Calculated properties

- Cd2Si2P3As (space group C2), Sn substituting for Si, 8.33% Sn: B1WC (remark: doubtful: differences from other cells or methods may come from unequal k-meshes, smearings or other settings) theoretical widest gap near the Fermi level 2.073 eV, theoretical gap between filled and empty levels 2.073 eV
- monoclinic Sc4 Se1 Te4 (space group C2/m, No. 12): DFT (LDA) density of states within about 0.2 eV of the Fermi level 0.467 states/eV per atom
- monoclinic ordered Cd0.5Hg0.5Te (space group Pm, No. 6), In on the Hg site (In_Hg) (site 1 of 3), substitution level 1/6: DFT-HSE06 theoretical widest gap near the Fermi level 0.409 eV, theoretical gap between filled and empty levels 0.000 eV
- monoclinic Mg2 O5 Te1 (space group C2/c, No. 15), In on the Mg site (In_Mg), In doping level: 25%: PBEsol+D3 theoretical widest gap near the Fermi level 1.434 eV, theoretical gap between filled and empty levels 0.000 eV
- tetragonal Ag2 Au1 Mg3 (space group P4/mmm, No. 123), (101)-oriented surface, 9.3 Å thin film: DFT-r2SCAN density of states within about 0.2 eV of the Fermi level 0.345 states/eV per atom
- RbMg4Bi3 (space group P4/mmm), neutral Rb vacancy, 32-atom cell, from the pure elements: optB86b-vdW (remark: doubtful: it includes the strain energy of another functional's geometry) formation energy 2.41 eV
- orthorhombic Ba3 Pt1 Sr2 (space group Immm, No. 71), (100)-oriented surface, 8.8 Å thin film: DFT-r2SCAN surface energy 0.45 J/m²
- orthorhombic Eu1 I2 (space group Pnma, No. 62): DFT-PBEsol largest spin moment on one atom 6.942 μB
- Ba2RuAlO6 (space group R-3m): HISS (remark: not the ground state) theoretical widest gap near the Fermi level 2.978 eV, theoretical gap between filled and empty levels 2.978 eV, largest spin moment on one atom 1.873 μB
- orthorhombic Ca2 N4 Sr1 W1 (space group Pmn2_1, No. 31), Ba on the Sr site (Ba_Sr), substitution level 1/4: DFT-r2SCAN lattice constant a 7.814 Å, lattice constant b 6.433 Å, lattice constant c 5.653 Å, mean distance from the doped site to its 5 nearest neighbours 2.780 Å, change in volume per atom 1.403 %
- hexagonal Ga2 Ni1 Zr6 (space group P-62m, No. 189), neutral vacant Zr site (Va_Zr) (14-fold site), 27-atom cell, chemical potentials of the pure elements: DFT-PBEsol formation energy 2.89 eV
- Ba2Ni3PdP8 (space group P-4m2): DFT-HSE06 volume 17.9 Å³ per atom
- monoclinic Cu1 Li5 O4 (space group C2/m, No. 12), Ag on the Cu site (Ag_Cu), substitution level 1/7: BEEF-vdW theoretical widest gap near the Fermi level 1.123 eV, theoretical gap between filled and empty levels 1.123 eV
- tetragonal Ag1 Cu2 Ni1 (space group I4/mmm, No. 139): r2SCAN+rVV10 density of states within about 0.2 eV of the Fermi level 0.428 states/eV per atom, mean Fermi velocity 5.891 10⁵ m/s
- cubic Ag1 Ir1 Sc1 Zr1 (space group F-43m, No. 216), neutral vacant Ag site (Va_Ag), 32-atom cell, chemical potentials of the pure elements: DFT-PBEsol formation energy 0.35 eV
- InAl2NAs2 (space group P3m1), (11-20) surface, 9.6 Å film: DFT-r2SCAN mean distance to the nearest neighbour 2.178 Å, distance between the film's outermost nuclei 8.537 Å, shortest distance between two atoms 1.784 Å